| crystal | space group | functional | formation enthalpy [eV per atom] |
|---|---|---|---|
| Ca₃IrAl₃Si₂ | P6̄2m | GGA-PBEsol | -0.6 |
| In₂AlNSb₂ | P3m1 | PET-MAD-S 1.6 (machine-learned potential) | 0.0 |
| WGa | Cmcm | PET-MAD-S 1.6 (machine-learned potential) | 0.2 |
| Zn2TiSnO6 | R3 | RPA@r2SCAN | -2.2 |